Computed values

With rev-vdW-DF2, we obtain for an adsorbate layer of CN on Mo3Si(110) with Si termination (supercell area of 1.35 nm²) (remark: the surface itself rearranges; at best metastable in rev-vdW-DF2) a work function (11.8 per nm²) of 8.14 eV, a mean Bader charge per adsorbate (11.8 per nm²) of -0.94 e, a work function (12.6 per nm²) of 8.01 eV, a mean Bader charge per adsorbate (12.6 per nm²) of -1.02 e, a work function (14.8 per nm²) of 8.73 eV and a mean Bader charge per adsorbate (14.8 per nm²) of -0.95 e.

With harmonic transition-state theory on optB88-vdW//rev-vdW-DF2, we obtain for Mo(OH)Cl4(a) → MoOCl4(a) + H(a) on the Mo(321) facet (remark: the same calculation in rev-vdW-DF2 missed its lab check on barriers) a log10 of the forward rate constant in s⁻¹ (200 °C) of 6.2, a log10 of the forward rate constant in s⁻¹ (300 °C) of 7.5, a log10 of the forward rate constant in s⁻¹ (400 °C) of 8.4 and a log10 of the backward rate constant in s⁻¹ (300 °C, per site at unit coverages) of -3.1.

Calculations on the gas-phase reaction SeH(OEt) → SeH(OH) + C2H4 with ωB97M-V//PBE0-D3(BJ) (remark: not checked against measurements) yield an activation enthalpy at 298 K (one step) of 247.6 kJ/mol, a Gibbs energy of activation at 298 K and 1 bar (one step) of 247 kJ/mol, a Gibbs energy of activation at 500 K and 1 bar (one step) of 246 kJ/mol and a Gibbs energy of activation at 700 K and 1 bar (one step) of 244 kJ/mol.

Calculations on CH3C(C)CH3 adsorbed on Al/Co-terminated CoAl(110) with rev-vdW-DF2 yield a shortest bond from adsorbate C to surface Co of 1.78 Å, a shortest bond from adsorbate C to surface Al of 2.45 Å and a longest C-C bond length within the adsorbate of 1.51 Å.

With r2SCAN+rVV10, we obtain for the reaction [C2H3O2]* + Mo(C6H6)2 → [C2H3O2]Mo(C6H6)* + C6H6 at a full inhibitor layer of acetic acid (bound by AcOH + OH* → C2H3O2* + H2O; 3.4 per nm²) on amorphous SiO2 with 4.1 OH/nm² (surface cell area 1.45 nm²) (remark: not checked against measurements; from a constrained structure, not a true saddle; one patch of a glass that a learned potential made; the slab has a lower form) an activation barrier (from the adsorbed state) of 2.06 eV.

With HSE06, we obtain for an O-vacancy defect near the Al2O3–In0.5Ga0.5As(001) (cation-terminated) interface (5.8 Å into the amorphous Al2O3 from interface 2, the lower cation-terminated (001) face of In0.5Ga0.5As against Al2O3, at a site bonded to 3 Al) (remark: one site in one model; a nearby site is lower; a lower state of another sort isn't counted; not converged with the cell's size; a lower structure may be missing; this method missed its lab check) a transition level above valence band of In0.5Ga0.5As (+2/0) of 0.52 eV, a transition level below conduction band of In0.5Ga0.5As (+2/0) of 0.00 eV, a transition level above valence band of amorphous Al2O3 (+2/0) of 2.70 eV and a transition level below conduction band of amorphous Al2O3 (+2/0) of 2.74 eV.

With ωB97M-V//ωB97X-D3(BJ), we obtain for gas-phase bond cleavage in YI3⁻ yielding YI2 + I⁻ (remark: not checked against measurements) a dissociation energy at 0 K of 2.76 eV.

With ωB97M-V/SMD//B3LYP-D4, we obtain for the aqueous cleavage of the Hf-O bond of HfF3-OSi(OH)3 (a cluster model of a silicate of Hf) by water (3 further explicit waters, in pure water, hydrolysis) (remark: this method missed its lab check; includes the metal's uptake of water; the metal may hold too few waters; forms with a further bridge, which can be much lower, were left out) an electronic energy of the reactant complex relative to the separated reactants of -154.0 kJ/mol and an electronic energy of the product complex relative to the separated reactants of -124.5 kJ/mol.

With r²SCAN, we obtain for Ni-site S at the [1-10] symmetric tilt Σ3 (112) grain boundary in CsCl-type NiAl (area per solute atom of 0.80 nm²) (remark: not checked against measurements) a Rice-Wang change in the work of separation per solute atom (negative if embrittling) (solute at its most stable site on either fracture surface) of -3.26 eV, a change in the work of separation per area (solute at its most stable site on either fracture surface) of -0.65 J/m² and a free-surface segregation energy from a substitutional site in bulk NiAl (negative if bound) (solute at its most stable site on either fracture surface) of -4.05 eV.

With r2SCAN+rVV10, we obtain for one Li atom on free-standing monolayer 1H-MoS2 with three empty S columns about one ring (remark: this method missed its lab check) a binding energy (at its deepest site, against the free atom, positive if bound) of 3.21 eV, an energy relative to the free atom (at the transition state for passing through) of -0.50 eV, an energy relative to bulk Li (at its deepest site) of -1.58 eV, an energy relative to bulk Li (at the transition state for passing through) of 1.13 eV, an energy relative to an adatom on the pristine sheet (at its deepest site) of -1.30 eV and an energy relative to an adatom on the pristine sheet (at the transition state for passing through) of 1.41 eV.

Calculations on a Ga atom (bonded to 4 O; 3.09 Å from the defect) at an O vacancy (charge +2; the missing O was bonded to 1 In and 2 Zn; nearest metals Zn at 2.2 Å, In at 2.4 Å, Zn at 3.0 Å, Ga at 3.1 Å and Ga at 3.2 Å) in a-InGaZnO4 at a low density of 5.24 g/cm³ with r²SCAN (remark: such values missed their lab check; a learned potential made the glass) yield a quadrupole coupling C_Q of ⁷¹Ga of 16.4 MHz and a field-gradient asymmetry η of 0.40.

Calculations on a freestanding (-111)-oriented monoclinic Hf0.5Zr0.5O2 (P21/c) thin film with a thickness of 6 cation layers (Hf and Zr in alternate planes, bare, doped with 1 Ti for Hf per 44 Å² cell, dopants in the second cation layer) with r2SCAN+rVV10 (remark: this method missed its lab check) yield a segregation energy from the film's middle (negative if favorable) of 0.023 eV per Ti.

Calculations on one CO2 molecule in hydrogenated amorphous carbon (a-C:H) with 36% H (modelled as C96H54) (at one cell's bottleneck, in a ring of 17 C atoms, centred 1.46 Å from the nearest atom of the undisturbed glass, closest contact O to H 1.98 Å, at the transition state) with r2SCAN+rVV10 (remark: the glass is a bond-switching model; for the intact gas, which may also react with the glass) yield a Bader charge of the molecule of -0.08 e, a longest bond length in the molecule of 1.172 Å, a largest displacement of an atom of the glass of 0.70 Å and a strain energy of the glass of 0.85 eV.

Calculations on a Zn atom (bonded to 4 O; 3.33 Å from the defect) at an O vacancy (charge 0; the missing O was bonded to 2 In and 2 Zn; nearest metals In at 1.7 Å, Zn at 2.2 Å, In at 2.4 Å, Zn at 2.6 Å and Zn at 3.3 Å) in In-Zn-O in the amorphous phase (In:Zn at. ratio 2:1) with r²SCAN (remark: not checked against measurements; a learned potential made the glass; with the core hole its sign may differ) yield an initial-state Zn 1s binding-energy shift (relative to its element's mean in the defect-free film) of 0.25 eV and an initial-state Zn 1s binding-energy shift (relative to the same atom without the defect) of 0.05 eV.

Calculations on an O atom (bonded to 3 In and 1 Zn; 3.04 Å from the defect) at interstitial H (charge -1; as H on metal; nearest metals In at 1.7 Å, In at 2.2 Å, Zn at 2.3 Å, Zn at 3.4 Å and In at 3.5 Å) in amorphous 10:1:1 indium-gallium-zinc oxide with HSE06 on r2SCAN geometries (remark: such values missed their lab check; a learned potential made the glass; usually not the lowest form at this charge; includes a lasting rearrangement of the glass) yield a quadrupole coupling C_Q of ¹⁷O of 2.16 MHz.

With dielectric-dependent range-separated hybrid r2SCAN, we obtain for W/2H-WS2 (adatom on a free-standing monolayer, εxx = εyy = +2%) (remark: the same atoms are lower as another defect; such values missed their lab check) a transition level above valence band (+1/0) of 0.72 eV, a transition level below conduction band (+1/0) of 1.70 eV, a transition level relative to the vacuum level (+1/0) of -5.60 eV, a transition level above valence band (0/-1) of 2.08 eV, a transition level below conduction band (0/-1) of 0.34 eV and a transition level relative to the vacuum level (0/-1) of -4.24 eV.

With r²SCAN, we obtain for a suspended (0001)-oriented film, 1.07 nm in thickness, of Ru in P63/mmc (5-atomic-layer slab, ordered O adsorption on the top side at a coverage of 7.9 × 10¹⁴ atoms/cm², conduction along [1-100] at 300 K) (remark: not checked against measurements) a ballistic conductance per width of 18.5 G₀/nm, a ballistic conductance per cross-sectional area of 1.34 ×10¹⁵ S/m², a ratio to the bulk's ballistic conductance per area of 0.956, a ratio to the bulk's conductivity (at the same constant relaxation time) of 0.668 and a ratio to the clean film's ballistic conductance (along the same crystal direction) of 0.774.

Calculations on a Si substitutional on In in zinc-blende InP in F-43m ([defect] = 1×10²⁰ cm⁻³, q = +1, ignoring scattering from mobile carriers) with HSE06 (partly with r2SCAN force constants) + T-matrix and Boltzmann transport (remark: the same calculation in r2SCAN missed its lab check on dopants that give free carriers; the defect's scattering is probably a little low) yield a mean phonon-defect scattering rate (0.5 THz) of 0.038 ns⁻¹, a mean phonon-defect scattering rate (1 THz) of 0.77 ns⁻¹, a mean phonon-defect scattering rate (1.5 THz) of 6.1 ns⁻¹, a mean phonon-defect scattering rate (2 THz) of 24 ns⁻¹ and a mean phonon-defect scattering rate (3 THz) of 76 ns⁻¹.

With r2SCAN+rVV10, we obtain for one H2 molecule in non-crystalline Nb2O5 (diffusion bottleneck of a single cell, in an Nb6O6 ring, centered 2.03 Å from the closest atom of the guest-free glass, closest contact d(H–O) = 2.04 Å) (remark: a learned potential made the glass) a length of the hop over the barrier of 5.3 Å, a largest net move of an atom of the glass in the hop over the barrier of 0.3 Å, a barrier of that single hop from its shallower side (at coarser settings) of 0.16 eV and a barrier of that single hop from its deeper side (at coarser settings) of 0.87 eV.

Calculations on a Ga substitutional on Hf in ordered Hf0.5Zr0.5O2 in Pc (polar orthorhombic phase, Hf and Zr in alternate (001) planes, charge +1, spin 1, about C1 symmetry, nucleus: Zr with 7 O at 2.02 to 2.35 Å, 2.35 Å from the atom with the most spin) with HSE06 (remark: a lower, rearranged state exists; the isotropic part lacks core polarization) yield an axial ⁹¹Zr hyperfine coupling b (A∥ = a + 2b) of 0.22 MHz.

With RPBE//rev-vdW-DF2, we obtain for AlBr2I* -> AlBrI* + Br* on γ-TiAl(110) with Al termination an activation barrier from the adsorbed reactant of 0.08 eV and an energy of the transition state relative to the gas-phase reactant of -1.20 eV.

With r2SCAN+rVV10, we obtain for the band of the Si-Si stretch of Si bonded to three C and Si (mixed with the motion of the slab's own bonds; one mode per cell) at the reacting site after the step Si-H* + SiMe3(NMe2) → Si-SiMe3* + HNMe2 on Si(100)-(2×1) with the dangling bond of each dimer atom saturated by H (1.2 nm² surface cell) (remark: not checked against measurements; this method's intensities are noisy on Si and Ge, and weak ones by twofold or more; the product may have lower forms; less sure, as it couples to atoms that were held) an infrared intensity (per cell, field normal to the surface) of 0.1 km/mol.

Calculations on an O vacancy holding one H (charge 0; as H on metal; the missing O was bonded to 1 In, 1 Ga and 1 Zn; nearest metals Zn at 1.8 Å, Ga at 1.8 Å, In at 2.5 Å, Ga at 3.1 Å and Zn at 3.2 Å) in amorphous 1:3:2 indium-gallium-zinc oxide with HSE06 on r2SCAN geometries (remark: not checked against measurements; a learned potential made the glass; this form is never the stable one in HSE06) yield a standard deviation of the whole ESR pattern from In, Ga and H hyperfine splittings of 115.4 mT, a standard deviation of the whole ESR pattern from In, Ga and H hyperfine splittings (without the nucleus that adds most) of 12.3 mT and a participation ratio of the spin (as a share of a cell of about 170 atoms) of 0.027.

Calculations on a top Al atom (originally bonded to 3 O and 3 F) carrying 1 acac (the surface has 1 F fewer) on fluorine-passivated α-Al2O3(0001) with 15.3 fluorine atoms per nm² (1.37 nm² supercell) with r2SCAN+rVV10 yield a Bader charge of the Al atom of 2.61 e, a total Bader charge of the ligands of -0.83 e, an outward displacement of the Al atom of 0.04 Å, a length of the Al atom's shortest bond to the surface of 1.76 Å and a number of the Al atom's remaining bonds to the surface of 5.

Calculations on an O atom (bonded to 1 Ga and 3 Zn; 3.21 Å from the defect) at interstitial H (charge -1; as H on metal; nearest metals Zn at 1.5 Å, In at 2.0 Å, In at 3.3 Å, Zn at 3.6 Å and In at 3.7 Å) in amorphous 1:1:2 indium-gallium-zinc oxide with r²SCAN (remark: not checked against measurements; a learned potential made the glass; usually not the lowest form at this charge; includes a lasting rearrangement of the glass; without the cell's charged background, about 0.2 eV higher per unit of positive charge; with the core hole its sign may differ) yield an initial-state O 1s binding-energy shift (relative to its element's mean in the defect-free film) of -0.13 eV and an initial-state O 1s binding-energy shift (relative to the same atom without the defect) of -0.05 eV.

Calculations on the decomposition of chemisorbed or physisorbed Al(CH3)2Cl to surface-bound Al(CH3)2 and Cl on Al/Sc-terminated Al3Sc(111) with r2SCAN+rVV10//rev-vdW-DF2 (remark: this method puts whole depositions too far uphill) yield a reaction energy (each species adsorbed separately) of -0.20 eV.

With ωB97X-D3(BJ), we obtain for the metathesis reaction IrF6 + SiH2Cl2 → IrHF5 + SiHCl2F in the gas phase a reaction entropy at 298 K and 1 bar of 36.8 J/(mol K) and a zero-point contribution to the reaction enthalpy of -1.2 kJ/mol.

With PBE0-D3(BJ), we obtain for the gas-phase reaction S(NEtMe)2 → S(NHMe)(NEtMe) + C2H4 a magnitude of the transition state's imaginary frequency of 948 cm-1, a C-H distance in the transition state (breaking bond) of 1.747 Å, a N-C distance in the transition state (breaking bond) of 1.567 Å and a N-H distance in the transition state (forming bond) of 1.135 Å.

Calculations on a C atom (bonded to 2 H and 2 C; one of 2 alike) of gaseous (1,3-cyclohexadiene)(methylcyclopentadienyl)iridium (Ir(MeCp)(chd)) (isolated-molecule calculation) with r2SCAN on r2SCAN+rVV10 geometries yield a Bader charge of C (ground state) of 0.05 e and a Bader charge of C (with the core hole, counting its charge) of -1.09 e.

With r2SCAN+rVV10, we obtain for the reaction Si-O + NH3 → Si-NH2 + H-O of one molecule with one Si-O bond in amorphous SiOₓ with x = 1.75 (modelled as Si40O70) (at the bond with the lowest transition state found) (remark: barely checked against measurements; the glass is a bond-switching model; probably about 0.2 eV too low, to judge by coupled cluster on molecules) an activation barrier (from the molecule's lowest state beside the bond) of 1.01 eV.

With r2SCAN with HSE06 band edges, we obtain for a B substitutional on N in ordered Ga0.125Al0.875N in Cm (ordered alloy, 4b site with 3 Al and 1 Ga nearest neighbors at an average distance of 1.90 Å) (remark: such peaks were too low in GaN) an emission peak if radiative (hole capture at charge -1) of 2.17 eV.

With LAK + a wind-force scattering model, we obtain for the vacancy-mediated Si self-diffusion jump in Rh2Si in Pnma (3.5 Å hop along (0.45, -0.5, 0.21) in fractional coordinates) (remark: the same calculation in r2SCAN missed its lab check; its sign is often wrong in transition metals) an electron-wind coefficient K, the wind's effective charge times the resistivity (negative if pushed along the electron flow) (current along the jump) of 94 μΩ cm.